With r²SCAN+D3(BJ), we obtain for TaPCl (Cm, monoclinic) (-2% biaxial strain in the (001) plane) a density of states within about 0.2 eV of the Fermi level of 0.328 states/eV per atom, an energy relative to the unstrained cell of 7.218 meV/atom and a mean in-plane stress, positive in tension of -2.659 GPa.

With optB88-vdW, we obtain for intermetallic Ta11Mo (Cmmm, orthorhombic) a density of states within about 0.4 eV of the Fermi level of 1.239 states/eV per atom.

With DFT-HSE06, we obtain for intermetallic MoNi7 (P-6m2, hexagonal) a bulk modulus of 232 GPa.

Calculations on intermetallic RhFe7 (Fm-3m, cubic) with DFT-HSE06 yield a density of states within about 0.2 eV of the Fermi level of 0.442 states/eV per atom, a spin polarisation near the Fermi level of -61.95 % and a largest spin moment on one atom of 3.271 μB.